Computed values

La2MgIn (Pmmm, #47) by r²SCAN -> spectral position of the reflectivity minimum 740 nm, reflectivity at the dip wavelength 55 %
RbMnTe2 (I-4m2) by r2SCAN+rVV10 -> spectral position of the reflectivity minimum 680 nm, reflectivity at the dip wavelength 6 %
U2CoC2H (Immm, #71) by r²SCAN -> spectral position of the reflectivity minimum 560 nm, reflectivity at the dip wavelength 43 %
MgNi5Al4 (P4/mmm, #123) by r²SCAN -> spectral position of the reflectivity minimum 520 nm, reflectivity at the dip wavelength 39 %
MnNiRhSn (F-43m, #216) by r²SCAN -> spectral position of the reflectivity minimum 410 nm, reflectivity at the dip wavelength 33 %
Ba3Ir4In4 (I-43m) by r²SCAN -> spectral position of the reflectivity minimum 530 nm, reflectivity at the dip wavelength 36 %
Sc2RhAl8 (P4/mmm, #123) by r²SCAN -> spectral position of the reflectivity minimum 720 nm, reflectivity at the dip wavelength 53 %
Sr2GaBiSb (Pmmn) by r2SCAN+rVV10 -> spectral position of the reflectivity minimum 490 nm, reflectivity at the dip wavelength 36 %